{"compound": "gaseous Ta(NMe2)4", "system": "name: tetrakis(dimethylamido)tantalum", "method": "B2GP-PLYP-D3(BJ)//ωB97X-D3(BJ)", "remark": "not checked against measurements", "vertical ionization energy [eV]": 4.86, "IE_ad [eV]": 4.14}